Computed values

Q: What does hybrid DFT (HSE06) give for the Au–Ga complex (Au_Si–Ga_Si) in diamond cubic Si (spin state with total moment 1 μB for defect charge +1 and 2 μB for defect charge 0) (remark: the spin is unsure; such values missed their lab check)?
A: The reorganization energy in charge state +1, from the optimized geometry of charge state 0 is 0.08 eV, the electron–phonon coupling strength (Huang–Rhys factor) in charge state +1, from the geometry of charge state 0 is 4.9, the effective phonon energy ħΩ in charge state +1, along the +1/0 configuration coordinate is 16 meV, the reorganization energy in charge state 0, from the optimized geometry of charge state +1 is 0.09 eV, the electron–phonon coupling strength (Huang–Rhys factor) in charge state 0, from the geometry of charge state +1 is 5.6 and the effective phonon energy ħΩ in charge state 0, along the +1/0 configuration coordinate is 16 meV.

Q: What does DFT (r2SCAN) give for Ti on Hf's site next to a vacancy of O in monoclinic HfO2 (P21/c) (on the O site with 3 Hf neighbours at a mean 2.08 Å, net spin 2 μB at charge 0 and 1 μB at charge -1, in a metastable form at charge -1) (remark: the spin is unsure; such values missed their lab check)?
A: The reorganization energy in charge state 0, from the optimized geometry of charge state -1 is 0.94 eV, the electron–phonon coupling strength (Huang–Rhys factor) in charge state 0, from the geometry of charge state -1 is 31, the effective phonon energy ħΩ in charge state 0, along the 0/-1 configuration coordinate is 24 meV, the reorganization energy in charge state -1, from the optimized geometry of charge state 0 is 0.81 eV, the electron–phonon coupling strength (Huang–Rhys factor) in charge state -1, from the geometry of charge state 0 is 27 and the effective phonon energy ħΩ in charge state -1, along the 0/-1 configuration coordinate is 22 meV.